Q: What does r2SCAN+rVV10//rev-vdW-DF2 give for the reaction CH3C(O)O* → CH3CO* + O* on Rh(111) (remark: the same calculation in rev-vdW-DF2 missed its lab check; the slab's lower magnetic state isn't used)?
A: The energy barrier for the surface reaction from the adsorbed initial state is 1.10 eV.

Q: What does optB88-vdW//r2SCAN+rVV10 give for the reaction Ru(EtCp)(dmpd) → Ru(EtCp)* + dmpd* (Ru(EtCp)(dmpd) = (2,4-dimethylpentadienyl)(ethylcyclopentadienyl)ruthenium) at a full inhibitor layer of butylphosphonic acid (bound by BuPO3H2 → PC4H10O3* + ½ H2; 5.6 per nm²), less one molecule per cell, on bare TiN(100) (1.78 nm² cell) (remark: not checked against measurements; a surface atom is drawn up, over an unknown barrier; from a constrained structure, not a true saddle; its electronic state is in doubt)?
A: The transition-state level, with the zero of energy at the separated reactants is 7.05 eV, the activation barrier from the adsorbed state is 7.97 eV and the inhibitor-induced shift in transition-state energy (inhibited minus uninhibited surface, each at its best site) is 7.06 eV.

Q: What does HSE give for O_i defect in amorphous In-Ga-Zn oxide, cation ratio In:Ga:Zn = 3:2:1 (at a site where it rests at charge 0 as a peroxide ion, with O bonded to Ga at 1.97 Å, Ga at 2.02 Å, Zn at 2.15 Å, and O bonded to In at 2.18 Å, Zn at 2.24 Å) (remark: a learned potential made the glass; not checked against measurements, and a related check on crystals missed; one site in one model)?
A: The (0/2-) thermodynamic transition level above the valence band edge is 1.70 eV.

Task: estimate the PBE0-D3(BJ)/SMD//B3LYP-D4 with no outer waters result for the aqueous conversion of [MoO2(C6H5O2)2] (distorted octahedral, singlet, ligand bound by 2 phenolic O and 2 phenolic OH, protonated at coordinated phenolic O ×2) to [MoO(C6H4O2)(C6H5O2)(OH)] (octahedral, singlet, ligand bound by 3 phenolic O and 1 phenolic OH, protonated at coordinated phenolic O) (balanced by liquid water; ligand, in any protonation state: catecholate) (remark: not checked against measurements).
Answer: ΔG° at 25 °C -4.1 kJ mol⁻¹

Q: What does DD-RSH-CAM give for a Cl interstitial (Clᵢ) in GeAsSe in Pnna, #52?
A: The dNN(Cl–As) at q = +1 is 2.14 Å and the dNN(Cl–Ge) at q = -1 is 2.78 Å.

Task: estimate the LAK on r2SCAN geometries result for an O atom (bonded to 1 In, 1 Ga and 1 Zn; to 1 In, 1 Ga and 2 Zn without the defect; 2.37 Å from the defect) at an O vacancy (charge +2; the missing O was bonded to 2 In and 2 Zn; nearest metals Zn at 2.4 Å, In at 2.4 Å, In at 2.4 Å, Zn at 2.9 Å and Zn at 3.4 Å) in amorphous indium gallium zinc oxide with an atomic ratio of In:Ga:Zn = 1:1:4 (remark: such values missed their lab check; a learned potential made the glass).
Answer: ¹⁷O quadrupolar coupling constant C_Q 4.85 MHz

Task: estimate the PW6B95-D3(BJ)//ωB97X-D3(BJ) result for the gas-phase reaction MoO2Br2 + cyclo[NHSiH2NHSiH2] → MoO(cyclo[NSiH2NHSiH2])(OH)Br2 (second reactant: a molecular model of a silazane ring of two Si; surface modeled: silicon nitride) (remark: not checked against measurements; a structure keeps a stray imaginary mode).
Answer: 298 K reaction enthalpy -6.2 kJ mol⁻¹

Q: What does ωB97X-D3(BJ) give for gaseous Si(iPr)F3 (name: trifluoro(isopropyl)silane)?
A: The central atom–ligand distance d(Si–C) is 1.840 Å, the central atom–ligand distance d(Si–F) is 1.587 Å, the minimum C-Si-F angle is 111 °, the widest C–Si–F angle is 112 ° and the F–Si–F valence angle is 107 °.

Q: What does PBEsol + transition-state theory with r2SCAN vibrations give for a single niobium atom adsorbed on the Nb/Si-terminated (112̄0) facet of NbSi₂ in the C40 structure (non-reconstructed surface, lowest-γ termination) (remark: the same calculation in r2SCAN missed its lab check on pure metals' adatoms; a lower path may exist; this ideal face wouldn't be stable in equilibrium)?
A: The decimal logarithm of the defect diffusivity in cm²/s for surface migration across [001] at 300 °C is -22.1, the log10 of the mass-transfer surface diffusivity δs·Ds in cm^3/s across [001] at 100 °C, stoichiometric composition is -58.2, the log10 of the mass-transfer surface diffusivity δs·Ds in cm^3/s across [001] at 300 °C, stoichiometric composition is -41.0 and the log10 of the mass-transfer surface diffusivity δs·Ds in cm^3/s across [001] at 400 °C, stoichiometric composition is -36.2.

Task: estimate the LAK on r2SCAN geometries result for an O atom (bonded to 2 In and 1 Ga; 2.49 Å from the defect) at an O vacancy holding one H (charge +1; as H on metal; the missing O was bonded to 2 In and 2 Ga; nearest metals In at 2.2 Å, Ga at 2.4 Å, Ga at 2.4 Å, In at 2.8 Å and Ga at 3.4 Å) in a-InGaO (In:Ga = 1:1) (remark: such values missed their lab check; a learned potential made the glass).
Answer: ¹⁷O quadrupolar coupling constant C_Q 4.96 MHz

Task: estimate the PBEsol + Landauer transport result for N at the asymmetric 52.2° grain boundary (3 -4 0)/(2 -11 10) (Σ75) in CsCl-type NiAl (lowest arrangement found, 3.25 solute atoms per nm²) (remark: the same calculation in r2SCAN missed its lab check on pure metals' clean boundaries; includes any change in the boundary's own structure; may depend on the cell's size; may not be converged).
Answer: added area-specific resistance vs. the undoped boundary 0.264 fΩ m²

Q: What does PBE0-D3(BJ)/SMD//B3LYP-D4 give for the aqueous cleavage of the Si-Si bond of Si(OSiH3)2(SiH3)-SiH3 (a cluster model of silicon under its native oxide) by F⁻ (1 M etchant, 3 more waters treated explicitly, associative channel) (remark: this method missed its lab check; the change with temperature is unreliable; rough, as its top isn't a saddle)?
A: The decadic logarithm of the Eyring–Polanyi rate per bond in s⁻¹ at 80 °C with etchant at 1 mol dm⁻³ is 0.5.